First-principles data

[PBEsol] V2CAl in R-3m: density of states N(E) averaged over approximately EF ± 0.2 eV = 0.814 states/eV per atom, mean Fermi velocity ⟨vF⟩ = 2.501 10⁵ m/s, Hill shear modulus = 75.73 GPa, polycrystalline Young's modulus (Hill) = 198.5 GPa, stiffness matrix element C11 = 343.0 GPa, stiffness matrix element C12 = 84.77 GPa [observed: V2CAl (P63/mmc): shear modulus = 116 GPa, Young's modulus = 277 GPa (polycrystal, sound velocity)]
[PBEsol] TaScP2 in P4/mmm: density of states N(E) averaged over approximately EF ± 0.2 eV = 0.478 states/eV per atom, mean Fermi velocity ⟨vF⟩ = 6.933 10⁵ m/s, Hill shear modulus = 82.90 GPa, polycrystalline Young's modulus (Hill) = 210.3 GPa, stiffness matrix element C11 = 251.0 GPa, stiffness matrix element C12 = 159.7 GPa
[OFR2] CdAg3 in Pm-3m, same cell size and shape as Ag3In: density of states N(E) averaged over approximately EF ± 0.2 eV = 0.272 states/eV per atom, mean Fermi velocity ⟨vF⟩ = 12.74 10⁵ m/s
[PBEsol] Au3Zr in P63/mmc: density of states N(E) averaged over approximately EF ± 0.2 eV = 0.664 states/eV per atom
[LDA] Au3Zn in Pm-3m: density of states N(E) averaged over approximately EF ± 0.2 eV = 0.326 states/eV per atom, mean Fermi velocity ⟨vF⟩ = 10.09 10⁵ m/s, Hill shear modulus = 22.72 GPa, polycrystalline Young's modulus (Hill) = 65.36 GPa, stiffness matrix element C11 = 194.2 GPa, stiffness matrix element C12 = 167.2 GPa
[mBEEF] RuIrLa4Ca4 in I4/mmm, under biaxial strain of -0.5% in the (001) plane: density of states N(E) averaged over approximately EF ± 0.2 eV = 0.821 states/eV per atom
[r2SCAN] L12 InPt3 in Pm-3m, under biaxial strain of -0.8% in the (111) plane: density of states N(E) averaged over approximately EF ± 0.2 eV = 0.705 states/eV per atom, mean Fermi velocity ⟨vF⟩ = 4.253 10⁵ m/s, strain-induced change in total energy = 2.209 meV/atom, average in-plane stress (tensile positive) = -2.885 GPa
[PBEsol] GaLuY2N in P4/mmm, same cell size and shape as Y2ScGaN: density of states N(E) averaged over approximately EF ± 0.2 eV = 0.359 states/eV per atom, ħω_p (directional average) = 3.443 eV, intraband plasma frequency ωp (E ∥ ab) = 3.517 eV, Drude ħω_p (c-axis component) = 3.290 eV, orientationally averaged ρλ figure of merit = 20.63 10⁻¹⁶ Ω m², basal-plane ρλ = 19.80 10⁻¹⁶ Ω m²